First-principles data

non-crystalline InGaZnO₄, Zn atom (bonded to 4 O at 1.94 to 1.99 Å), pristine structure from quench run 5; LAK on r2SCAN geometries (remark: such values missed their lab check; a learned potential made the glass); C_Q(⁶⁷Zn): 24.6 MHz